[LDA (VWN)] Ba4H3N3Sr2 (C2/m) (remark: doubtful: it includes the strain energy of another functional's geometry): energy of mixing ΔE_mix (reference states: Ba2NH and Sr2NH, both in space group P-3m1) = 3.505 meV per atom